Computed values

phosphorus at the coincidence-lattice interface between Ru(0001) and the N-terminated (0001) face of WC-type TaN, 1 solute per 1.01 nm², 16:13 surface unit cell match, twist angle 13.9°, TaN strain 2.2% and 2.2% / r2SCAN (remark: not checked against measurements; an idealized interface, with no sites tried inside the TaN; the fracture surfaces are metastable) / free-surface segregation energy, solute on the TaN fracture surface, referenced to a substitutional site in bulk ruthenium (negative if bound) -1.52 eV